Task: estimate the DD-RSH-CAM result for a palladium interstitial defect (Pd_i) in wurtzite InN (remark: an unsure finite-size correction; a lower state may be missing; less sure for a partly filled d or f shell; this method missed its lab check).
Answer: charge-state transition level (+1/+2) referenced to the VBM 0.55 eV and charge-state transition level (+1/+2) under the CBM 0.13 eV

Q: What does PBE0-D3(BJ)/SMD//B3LYP-D4 with 12 explicit outer waters give for the aqueous equilibrium [Pb(C3H4N2)(H2O)5]²⁺ + C3H4N2 ⇌ [Pb(C3H4N2)2(H2O)4]²⁺ + H2O (ligand, in any protonation state: pyrazole) (remark: the same calculation in ωB97M-V/SMD missed its lab check; the method's mean absolute error on like measurements is 3.3 log units)?
A: The log10 of the complex formation constant at 25 °C is -0.2.

Task: estimate the HSE06 on r²SCAN geometries result for interstitial helium atom at a 90° Shockley partial dislocation in cubic Si [Fd-3m] (Burgers vector 1/6⟨112⟩, line along ⟨110⟩, glide plane (111), core structure: glide set, with the double-period reconstruction, one defect per 15.4 Å of line) (remark: the same calculation in r2SCAN missed its lab check).
Answer: E_b to the dislocation (E_b > 0 attractive), E_F − E_VBM = 0.09 eV 0.53 eV and E_b to the dislocation (E_b > 0 attractive), E_F − E_VBM = 0.97 eV 0.53 eV

Q: What does PBEsol at r²SCAN's lattice give for F on N's site next to Ge on Ga's site in wurtzite GaN [P63mc] (charge +1, Cs symmetry, atom: the defect's F, with 3 Ga as neighbours)?
A: The ω_E (stiffest axis, all other atoms clamped) is 320 cm^-1.

Task: estimate the GGA-PBEsol result for the band of the bend of OH bonded to Al and Si (one mode per cell) at the reacting site before the step Al-O-H* + Hf(NMe2)4 → Al-O-Hf(NMe2)3* + HNMe2 (earlier: AlMe3 monomer binds at O-H and loses Me as CH4, then H2O replaces the grafted group's Me with OH, releasing CH4 (twice)) on OH-terminated α-cristobalite SiO2(101) with 4.9 single Si-OH groups per nm² (cell area 1.6 nm²) (remark: such values missed their lab check in r2SCAN+rVV10).
Answer: harmonic vibrational frequency 1165 cm^-1

Q: What does optB88-vdW on rev-vdW-DF2 geometries give for an ordered monolayer of the thiol C2H6S (R-SH → RS* + ½ H2, R = ethyl) on bare RuAl(110) (3.19 molecules per nm², 2 per cell) (remark: not checked against measurements; r2SCAN+rVV10's magnetism here may be an artefact; noisy by about 0.05 eV)?
A: The WF of the uncoated surface is 4.92 eV.

Q: What does r²SCAN+rVV10 give for initially bare GaAs(110), after adsorbing 8.9 Br per nm² (1.35 nm² cell) (remark: a rebuilt layer, which a real surface needn't reach)?
A: The mean Bader charge before the modification, lifted surface Ga bonded to 2 Br of the added atoms is 0.68 e and the mean Bader charge after the modification, lifted surface Ga bonded to 2 Br of the added atoms is 1.07 e.

Task: estimate the HISS result for interstitial oxygen near the 4H-SiC(11-20)/SiO2 interface (4H-SiC side of interface 2, 7.4 Å deep, C_1Si_2 in the +2 state, Si_4 in the -2 state) (remark: one site in one model; a metastable level in HSE06; its depth differs with its charge; the same calculation in HSE06 missed its lab check).
Answer: position of the -1/-2 charge transition level relative to the valence-band maximum of 4H-SiC 1.87 eV

Q: What does rev-vdW-DF2 give for SiF3CH3 adsorbed on the Pt (111) facet?
A: The longest intra-adsorbate C-H bond length is 1.11 Å, the internal C-Si bond length of the adsorbate is 1.83 Å and the longest intra-adsorbate Si-F bond length is 1.60 Å.

Task: estimate the optB88-vdW//rev-vdW-DF2 result for the reaction Ti(CH2)* → Ti* + CH2* on Si/Ti-terminated C54-TiSi2(131) (axes a < b < c) (remark: this method puts whole depositions too far uphill).
Answer: ΔE_rxn (species adsorbed separately) -0.08 eV

Task: estimate the r²SCAN result for boron-site indium (In_B) in hexagonal NbB2 [P6/mmm] (remark: not checked against measurements; the ideal crystal is unstable in this method).
Answer: heat of solution of indium (references: bulk In and bulk B) 7.55 eV

Task: estimate the HSE06 ΔSCF on r²SCAN geometries result for Ge on Si's site next to a vacancy of C in 4H-SiC [P63mc] (4H polytype, charge -2, on the C site with 4 Si at 1.89 Å and the Si site with 4 C at 1.89 to 1.90 Å, atom: Si with 3 C at 2.05 to 2.14 Å, 2 Si at 2.47 Å and 1 Ge at 2.55 Å, 1.3 Å from the defect) (remark: such values missed their lab check; the frozen core may make Si's shifts 10 to 20% too large).
Answer: Si 2p core-level shift relative to the same site in the perfect crystal -1.20 eV and Si 2p core-level shift with respect to the site-averaged pristine bulk value -1.19 eV